crystal; space group; system; theory; remark; ΔE_sub [eV]
HfNiP; P-6m2; Al substituting for Ni, 1 in 12; PBEsol; -; 2.01
Sc3Co2In4; P-6; Rh substituting for Co (6-fold site), 1 in 6; r2SCAN; -; -1.53
Ni₃CuAl₆; P3m1, No. 156; Cu-site Au, on 1 of 4 sublattice sites; rev-vdW-DF2; doubtful: it includes the strain energy of another functional's geometry; -0.18
Ni3Cu3Al2; R3m; Pt substituting for Cu (next to 4 Al, 1 Cu and 3 Ni), 1 in 12; r2SCAN+SOC; doubtful: it includes the strain energy of another functional's geometry; -0.87
ZrPd₂Si₂; I4/mmm, No. 139; Si-site As, on 1 of 10 sublattice sites; MACE-MPA-0 (machine-learned potential); -; 0.68
LiMnO₂; Fddd, No. 70; Li-site Zn, on 1 of 8 sublattice sites; optPBE-vdW; doubtful: it includes the strain energy of another functional's geometry; 2.86
P₂Se; P2₁/m, No. 11; Se-site Sb, on 1 of 8 sublattice sites; HSE06+D3(BJ); doubtful: it includes the strain energy of another functional's geometry; 0.96
stannite Cu₂HgSiTe₄; I4̄2m, No. 121; Si-site Ge, on 1 of 5 sublattice sites; r2SCAN; -; 0.03
Bi₃Sb₃S₂Te₇; P1, No. 1; Te-site As (site 1 of 7), on 1 of 14 sublattice sites; SevenNet-0+D3(BJ) (machine-learned potential); -; 0.63
MoIr₃; P6₃/mmc, No. 194; Mo-site Cr, on 1 of 6 sublattice sites; LDA; doubtful: it includes the strain energy of another functional's geometry; 0.71
Sr₃In₁₁; C2/m, No. 12; Sr-site K (12-fold site), on 1 of 6 sublattice sites; HSE06; -; 1.07
4Ha-TaSe₂; -; Se-site S (site 1 of 4), on 1 of 24 sublattice sites; PET-OMAD-S (machine-learned potential); doubtful: it includes the strain energy of another functional's geometry; -0.43
Cd₂GeAs₄; Pnma, No. 62; Cd-site vanadium, on 1 of 8 sublattice sites; SevenNet-l3i5 (machine-learned potential); -; 0.60
MgTaRuIr; F-43m; Al substituting for Mg, 1 in 8; rev-vdW-DF2; doubtful: it includes the strain energy of another functional's geometry; -0.69
La₃TiPd₁₂; P4/mmm, No. 123; La-site Hf (site 1 of 2), on 1 of 6 sublattice sites; r2SCAN; -; -0.21
Ga₆AlP₂As₅; Cm, No. 8; P-site Si (next to 1 Al and 3 Ga), on 1 of 6 sublattice sites; PET-OMat-S (machine-learned potential); -; 1.37
Zr8C5N3; R-3m; S substituting for C (site 2 of 3), 1 in 10; r2SCAN; -; -0.04
B2 TiCo; -; Ti-site Pd, on 1 of 16 sublattice sites; r2SCAN; -; 0.61
ordered Sn₀.₂₅Si₀.₂₅Ge₀.₅; P3m1, No. 156; Ge-site Bi (site 2 of 8), on 1 of 24 sublattice sites; PBEsol; -; 1.09
Ag₃PS₄; Pmn2₁, No. 31; P-site Mg, on 1 of 4 sublattice sites; r2SCAN; -; 0.83
Ca₂MnPd₃As₄; P4̄m2, No. 115; Ca-site Cd, on 1 of 8 sublattice sites; r2SCAN+rVV10; doubtful: it includes the strain energy of another functional's geometry; 3.16
AuTeH; P1̄, No. 2; Te-site Bi, on 1 of 12 sublattice sites; HSE06+D3(BJ); doubtful: it includes the strain energy of another functional's geometry; 0.69
Ba2Ir3O9; I23; Co substituting for Ir, 1 in 6; PBEsol; doubtful; -0.23
LaPd₂Ga; R3̄m, No. 166; Ga-site Al, on 1 of 8 sublattice sites; r2SCAN+SOC; doubtful: it includes the strain energy of another functional's geometry; -0.16
ScHfPt; Pnma, No. 62; Pt-site Fe, on 1 of 8 sublattice sites; PBEsol; -; 2.23
ordered In₀.₅Ga₀.₅N; Cm, No. 8; In-site Zn (site 2 of 4), on 1 of 8 sublattice sites; MACE-MPA-0 (machine-learned potential); -; 0.22
Zr₃Te₂; I4/mmm, No. 139; Te-site Se, on 1 of 10 sublattice sites; BEEF-vdW; -; -0.75
Ga₆PAs₄Sb; Pmm2, No. 25; As-site Si (site 3 of 4), on 1 of 8 sublattice sites; MS0; -; 1.63
Ta₃WCo₈; P3m1, No. 156; Ta-site Hf (next to 12 Co, 1 Ta and 3 W), on 1 of 9 sublattice sites; PBEsol; -; -0.15
Cs3Bi2Cl9; P321; Pb substituting for Bi, 1 in 4; PET-OMat-S (machine-learned potential); -; 0.57
Ag₂CdSiS₄; Pmn2₁, No. 31; Si-site Bi, on 1 of 4 sublattice sites; PBEsol; -; 2.57
Zn₂SiO₄-V; -; Si-site Ni, on 1 of 4 sublattice sites; r2SCAN+rVV10; doubtful: it includes the strain energy of another functional's geometry; 7.51